Calculated properties

Crystal, Symmetry, Case, Theory, Remark, Surface energy [J m-2]
(121) gallium monoxide surface, "Imm2, orthorhombic", -, DFT (r2SCAN), -, 1.14
(112) WMn2B4 surface, "Immm, orthorhombic", -, DFT (r2SCAN), -, 1.89
(11-28) Ca2ZnGe3 surface, "P63/mmc, hexagonal", -, DFT (r2SCAN), -, 0.79
(110) B2 HfCo surface, -, -, DFT (r2SCAN), -, 2.24
(10-2) Ca2NiIrO6 surface, "P21/c, monoclinic", -, DFT (r2SCAN), -, 1.30
(201) Li2CaI4 surface, "C2/m, monoclinic", -, r2SCAN+rVV10, -, 0.23
(101) LaPdCuSi2 surface, "I-4m2, tetragonal", -, DFT (r2SCAN), -, 1.48
(201) V4C3 surface, "Cmmm, orthorhombic", -, DFT (r2SCAN), -, 1.82
(10-1) Sc2TeSe2 surface, "C2/m, monoclinic", -, DFT (r2SCAN), -, 0.43
(11-1) ScGa3N4 surface, "Cm, monoclinic", -, DFT (r2SCAN), -, 1.61
CuCr2O4, I41/amd, (103) surface, DFT (r2SCAN), may be polar, 1.41
wurtzite AlN, P63mc, (21-30) surface, DFT (r2SCAN), -, 2.53
(001) ZrFe6Ga6 surface, "Immm, orthorhombic", -, DFT (r2SCAN), -, 1.80